DFT results

Task: estimate the Boltzmann equation in r2SCAN+rVV10 result for RbGaSb4 (Pnma) (temperature: 300).
Answer: mean lattice thermal conductivity at 300 K by the Boltzmann equation in r2SCAN 1.68 W/(m K), lattice thermal conductivity in its worst direction at 300 K by the Boltzmann equation in r2SCAN 0.73 W/(m K), ratio of the best direction's lattice thermal conductivity to the worst's at 300 K by the Boltzmann equation in r2SCAN 4.85, mean width of the phonons, as a share of their frequency, at 300 K by the Boltzmann equation in r2SCAN 1.09 % and share of the lattice thermal conductivity that is tunnelling between modes at 300 K by the Boltzmann equation in r2SCAN 4.38 %

Task: estimate the Boltzmann equation in r2SCAN result for LiMg2AlS4 (I-42m) (temperature: 300).
Answer: mean lattice thermal conductivity at 300 K by the Boltzmann equation in r2SCAN 18.42 W/(m K), lattice thermal conductivity in r2SCAN at 300 K in the worst direction 17.1 W/(m K), ratio of the best direction's lattice thermal conductivity to the worst's at 300 K by the Boltzmann equation in r2SCAN 1.23, mean width of the phonons, as a share of their frequency, at 300 K by the Boltzmann equation in r2SCAN 0.84 % and share of the lattice thermal conductivity that is tunnelling between modes at 300 K by the Boltzmann equation in r2SCAN 0.95 %

Q: What does Boltzmann equation in r2SCAN give for Si19C4 (P-43n) (temperature: 300)?
A: The mean lattice thermal conductivity at 300 K by the Boltzmann equation in r2SCAN is 53.42 W/(m K), the lattice thermal conductivity in its worst direction at 300 K by the Boltzmann equation in r2SCAN is 53.42 W/(m K), the ratio of the best direction's lattice thermal conductivity to the worst's at 300 K by the Boltzmann equation in r2SCAN is 1.00, the mean width of the phonons, as a share of their frequency, at 300 K by the Boltzmann equation in r2SCAN is 0.32 % and the share of the lattice thermal conductivity that is tunnelling between modes at 300 K by the Boltzmann equation in r2SCAN is 0.93 %.

Task: estimate the Boltzmann equation in r2SCAN result for CaZnGaSi5As2 (P-3m1) (temperature: 300).
Answer: mean lattice thermal conductivity at 300 K by the Boltzmann equation in r2SCAN 12.49 W/(m K), mean width of the phonons, as a share of their frequency, in r2SCAN at 300 K 1.0 % and share of the lattice thermal conductivity that is tunnelling between modes at 300 K by the Boltzmann equation in r2SCAN 5.93 %